Calculated properties

Q: What does PBE0-D3(BJ) give for gaseous CH3CH2NH2?
A: The C-H internuclear distance is 1.09 Å, the C-C distance is 1.52 Å, the C-N internuclear distance is 1.45 Å and the N-H internuclear distance is 1.01 Å.

Task: estimate the ωB97X-D3(BJ) result for the gas-phase reaction Rh(Me-amd)(CO) + CH4 → RhH(Me-amd)(CH3)(CO) (Me-amd: N,N'-dimethylacetamidinate).
Answer: C···H distance for the cleaved bond in the product 2.42 Å, Mayer bond order (MBO) of the cleaved C–H bond in the product 0.05, newly formed Rh–C bond distance in the product 2.05 Å, Mayer bond order of the new Rh-C bond in the product 0.96, newly formed Rh–H bond distance in the product 1.50 Å and Mayer bond order of the new Rh-H bond in the product 0.96